{"compound": "NbS3Se5W3", "space_group": "Cm", "system": "-0.5% [001] uniaxial strain", "method": "PBE+D3(BJ)", "distance from S to its farthest first-shell neighbor [angstrom]": 2.445, "average lateral strain [%]": 0.099}